DFT results

1. reaction Co(tmeda)Cl2* → Co(CH3N(CH3)CH2CHN(CH3)CH3)Cl2* + H* on Co(0001), tmeda: tetramethylethylenediamine: rev-vdW-DF2 (remark: this method missed its lab check; the barrier may be far too high, as the path may not begin at the reactant's lowest pose; it probably has a faster way to split; further bonds break past the saddle) E_TS − E(gas-phase reactant) -0.42 eV
2. Al7GaN8 in Cm, Na-on-Al substitution (NaAl), alloy with ordered site occupancy, 2a crystallographic site with 4 adjacent nitrogen atoms, 1.90 Å away on average: DD-RSH-CAM (remark: a lower state may be missing; a further charge may be stable) lowest stable defect charge state -2 e
3. the reaction BH3* → BH2* + H* on Mo(321) precovered with 7.2 Cl per nm², 1.11 nm² cell: optB88-vdW//rev-vdW-DF2 (remark: not checked against measurements; the layer rearranges into a higher form than its reference, and a lower one may exist) reaction energy for separately adsorbed reactants and products -0.46 eV
4. reaction Ru(cyclo[CH2CHCHCHCHCH])* → Ru* + cyclo[CH2CHCHCHCHCH]* on Ru(0001) precovered with 3.9 CO per nm², 1.02 nm² surface supercell: optB88-vdW//rev-vdW-DF2 (remark: this method puts whole depositions too far uphill) reaction energy for separately adsorbed reactants and products -0.31 eV
5. a-Ga-Zn-O (cation ratio Ga:Zn = 2:1), Ga atom (with a share of the trapped electrons; neighbours O at 1.91, 1.94, 1.96 and 2.05 Å; nearest metal Zn at 2.59 Å; 1.55 Å from the defect) at an O vacancy (charge 0; the missing O was bonded to 2 Ga and 1 Zn; nearest metals Zn at 1.5 Å, Ga at 1.6 Å, Ga at 1.8 Å, Ga at 3.1 Å and Ga at 3.3 Å): r2SCAN ΔSCF (remark: not checked against measurements; a learned potential made the glass) ΔE_B(Ga 2p) with respect to the pristine-film Ga average -0.44 eV
6. diffusion of Th along the Σ11 (113)[1-10] symmetric tilt GB in fcc Ir: GGA-PBEsol (remark: the same calculation in r2SCAN missed its lab check) E_a along [1-10], with any defect formation energy included 4.34 eV, E_a along [33-2], with any defect formation energy included 4.86 eV, activation energy in the easiest direction minus the bulk value 0.96 eV, activation enthalpy of s·δ·D_gb relative to volume diffusion, lowest-energy direction -1.64 eV
7. Ga2O3 glass, reaction Ga-O + NH3 → Ga-NH2 + H-O of one molecule with one Ga-O bond, a single typical 1.84 Å bond between the attacked Ga (bound to 4 O) and the leaving O (bound to 3 Ga, angles to the bond 114° and 114°): r2SCAN on r2SCAN+rVV10 geometries (remark: the same calculation in r2SCAN+rVV10 missed its lab check on reaction energies; a learned potential made the glass; other bonds change too; the search is unsure in glasses with a metal; the attacked bond doesn't fully break; includes a lasting rearrangement of the glass) overall reaction energy from the free gas molecule and guest-free glass to the product (negative if downhill) 1.39 eV
8. pristine InP(110), reaction Al(CH3)3(g) → Al(CH3)2* + CH3* (dissociative adsorption; Al(CH3)2 goes to the P atom and CH3 to the In atom) at two top atoms that face each other across a trough (bare In and bare P), 1.47 nm² surface cell: RPBE//r2SCAN+rVV10 (remark: not checked against measurements) adsorption energy prior to reaction (negative values indicate binding) -0.22 eV
9. net reaction WCl6(gas) + 3 HCHO(gas) → W(solid) + 3 CO(gas) + 6 HCl(gas): RPBE//rev-vdW-DF2 (remark: this method missed its lab check, putting depositions too far uphill) reaction energy without zero-point or thermal corrections 1.80 eV, reaction free energy at 200 °C with each gas at 1 bar -2.07 eV, reaction free energy at 300 °C with each gas at 1 bar -2.77 eV, reaction free energy at 400 °C with each gas at 1 bar -3.47 eV
10. fluorine adatom on the (110) face of RuAl with both aluminum and ruthenium in the terminating layer: r2SCAN+rVV10//rev-vdW-DF2 (remark: the same calculation in rev-vdW-DF2 missed its lab check; the slab's lower magnetic state isn't used) binding energy to the surface (negative if bound) -4.58 eV, ΔE_f [HF(g)/H2(g) reference] -0.91 eV
11. [WOF4(H2O)]/[WOF4(H2O)]⁻ couple in aqueous solution: LC-ωPBE-D3(BJ)/SMD//B3LYP-D4 with no outer waters and a literature proton hydration energy (remark: the same calculation in ωB97M-V/SMD missed its lab check; the method's mean absolute error on like measurements is 0.44 V) standard reduction potential vs. SHE 0.04 V
12. F-43m phase of AlAs with Be-for-Al substitution at 6.25% of the Al positions (doping level 1.4×10²¹ cm⁻³), non-SOC calculation, ordered array of neutral impurities, host at its undoped r2SCAN lattice constants: HSE06 on r2SCAN geometries (remark: this method missed its lab check) computed shift in bandgap energy from the undoped to the doped crystal (host-like band edges) -0.046 eV
13. slab of Pca2_1 Hf0.5Zr0.5O2(111) in contact on both sides with the (111) surface of short-circuited platinum electrodes, 6 cation planes thick, ordered alloy, fcc Pt strained to fit the film, abrupt single-domain model, polarization counted from cubic fluorite, with Si in place of all the outermost cations at its top interface, at the bottom electrode: r2SCAN+rVV10 (remark: this method missed its lab check; an electrode reconstructed; rough, as the potential in the film isn't linear; includes any change in the interface's bonding) change in electron Schottky barrier height on polarization reversal (P away from minus toward the electrode) -0.25 eV, effective screening length of the electrodes -0.056 Å
14. a-In-Zn-O (cation ratio In:Zn = 1:2), Zn atom (neighbours O at 1.86, 1.88 and 1.93 Å; nearest metal Zn at 2.86 Å; 2.34 Å from the defect) at an O vacancy (charge +2; the missing O was bonded to 2 In and 2 Zn; nearest metals Zn at 2.1 Å, Zn at 2.3 Å, In at 2.4 Å, In at 2.4 Å and Zn at 2.8 Å): r2SCAN ΔSCF (remark: not checked against measurements; a learned potential made the glass; includes a lasting rearrangement of the glass; without the cell's charged background, about 0.2 eV higher per unit of positive charge) ΔE_B(Zn 2p) with respect to the pristine-film Zn average 0.80 eV
15. (0001)-oriented hexagonal La2O3 with a hydroxylated surface carrying 10.0 OH sites per nm², Al atom (in C3H8AlO2; bonded to 2 O, and to 2 O of the surface) of the adsorbed product of the step O-AlMe(OiPr)* + H2O → O-Al(OH)(OiPr)* + CH4 (earlier: AlMe2(OiPr) monomer binds at O-H and loses Me as CH4), θ = 0.83 nm⁻²: r2SCAN ΔSCF on r2SCAN+rVV10 geometries (remark: not checked against measurements; one of several forms of this termination; the surface is metastable, as it has a lower form; the product may have lower forms; a little less sure, as it converged slowly) Al 2p3/2 core-level shift relative to Al bonded to O and 2 C in gas-phase AlMe2(OiPr) -2.22 eV, ΔBE_fs(Al 2p3/2) relative to Al bonded to O and 2 C in gas-phase AlMe2(OiPr) -1.00 eV
16. silanol-terminated SiO2 (α-cristobalite, (101) face) with 4.9 single ≡Si–OH sites per nm², N atom (in C2H7Cl2HfN2; bonded to H, N and Hf) of the adsorbed product of the step O-HfCl3* + Me2NNH2 → O-HfCl2(NHNMe2)* + HCl (earlier: HfCl4 binds at O-H and loses Cl as HCl), θ = 0.61 nm⁻²: HSE06 ΔSCF on r2SCAN+rVV10 geometries (remark: not checked against measurements; the product may have lower forms) core-level N 1s binding-energy shift (relative to N bonded to 2 H and N in gaseous Me2NNH2) -1.44 eV